Simulation summary

PbSnLi$_{2}$Br$_{6}$ (Pm); r²SCAN+rVV10; formation energy per atom -1.41 eV/atom
V$_{5}$TaN$_{3}$ (Cm); PET-OMat-S (machine-learned potential); v$_{t}$ (polycrystal) 3.735 km s⁻¹; Debye temperature Θ$_{D}$ from the average sound velocity 557.7 K